Computed values

Ge3Si3N8 (R3, no. 146), Bi dopant on a Ge site (Bi_Ge), 1 in every 6 substituted
functional: DD-RSH-CAM
calculated energy gap between occupied and unoccupied states: 1.734 eV
total spin magnetic moment of the cell: 1 Bohr magnetons
largest on-site spin moment: 0.264 Bohr magnetons

W3MoS5Te3 (P3m1), neutral Te vacancy (site 1 of 3), 36-atom cell
functional: rVV10
calculated energy gap between occupied and unoccupied states: 0.000 eV

GST-124 (GeSb2Te4) (R3m, no. 160)
functional: HISS+SOC
calculated energy gap between occupied and unoccupied states: 0.000 eV

paraelectric alpha-dipotassium tetrabromozincate, Cu dopant on a Zn site (Cu_Zn), 25% Cu-doped
functional: PBE0-1/3
calculated energy gap between occupied and unoccupied states: 3.623 eV
total spin magnetic moment of the cell: 1 Bohr magnetons
largest on-site spin moment: 0.685 Bohr magnetons

ε-indium(II) selenide, Pb dopant on a Se site (Pb_Se) (site 1 of 2), 6.25% Pb-doped
functional: HSE06
calculated energy gap between occupied and unoccupied states: 0.000 eV

B3N2P (C222, no. 21), neutral missing N atom (V_N) (site 3 of 3), supercell of 24 atoms
functional: HSE06
calculated energy gap between occupied and unoccupied states: 0.000 eV

Cd3Zn5Se4Te4 (R3m, no. 160), Br dopant on a Se site (Br_Se) (site 2 of 4), 8.33% Br-doped
functional: vdW-DF-cx
calculated energy gap between occupied and unoccupied states: 0.000 eV

Sr3Lu4O9 (R3, no. 146), Er dopant on a Lu site (Er_Lu) (site 1 of 4), 1 in every 8 substituted
functional: r2SCAN
calculated energy gap between occupied and unoccupied states: 3.030 eV